Computed values

compound & space group & case & theory & result \\
\hline
B₂O₂S & No. 80 & - & hybrid DFT (HSE06) & computed minimum vertical gap between the valence and conduction bands 6.13 eV \\
ZnSc₂S₄ & No. 74 & - & DFT (r2SCAN) & crystallographic density Dx 3.39 g/cm^3; energy above the convex hull of competing phases 143 meV atom⁻¹; cohesive energy per atom 4.76 eV/atom \\
Na10Ni7Al12O36 & C2/m & - & DFT (r2SCAN) & B0 125 GPa \\
AgCu2SbO4 & Pm & - & r2SCAN+rVV10 & maximum magnetic moment on an individual atom 0.64 Bohr magnetons; magnetization 0.00 T; magnitude of the spin polarization at the Fermi level 0.00 %; energy change from FM to the most stable non-FM ordering -29 meV per magnetic atom \\
B₆Se & No. 166 & - & DFT (r2SCAN) & magnetic moment 0.0 μ_B/atom \\
CrGaGe & No. 129 & - & DFT (r2SCAN) & magnetic moment 0.9 μ_B/atom \\
Cs₃Sc₃Ti₂S₁₀ & No. 8 & - & hybrid DFT (HSE06) & computed band gap Eg 1.3 eV \\
Cu₄AuPO₄ & No. 129 & - & r2SCAN+rVV10 & computed band gap Eg 0.0 eV \\
BiCuVO₆ & No. 2 & - & r2SCAN+rVV10 & maximum magnetic moment on an individual atom 0.66 Bohr magnetons; magnetization 0.00 T; energy change from FM to the most stable non-FM ordering -1 meV per magnetic atom \\
BaY₃InSi₂ & No. 47 & - & DFT (r2SCAN) & atomic volume 28 Å^3/atom \\
Mo₁₃P₃N₁₂ & No. 189 & spin-paired calculation & r2SCAN+rVV10 & atomic volume 11 Å^3/atom \\
β-NbO(PO₄) & No. 62 & (100) surface plane & DFT (r2SCAN) & IP 9.1 eV \\